DFT results

## cubic boron monoarsenide
B3LYP results
highest zone-centre mode frequency (LO/TO splitting included): 697 cm⁻¹
longitudinal-optical (LO) phonon frequency at the Brillouin zone center: 697 cm⁻¹
measured: zone-centre LO phonon = 714 cm⁻¹ (zinc blende, Raman scattering)

## ZrSiS (P4/nmm)
r2SCAN+rVV10 results
remark: the same as without the splitting, since it is a metal in r²SCAN+rVV10
highest zone-centre mode frequency (LO/TO splitting included): 348 cm⁻¹

## xenotime terbium orthophosphate
DFT-r2SCAN results
highest zone-centre mode frequency (LO/TO splitting included): 1179 cm⁻¹

## geikielite (MgTiO3) (R-3)
r2SCAN+D4 results
highest zone-centre mode frequency (LO/TO splitting included): 820 cm⁻¹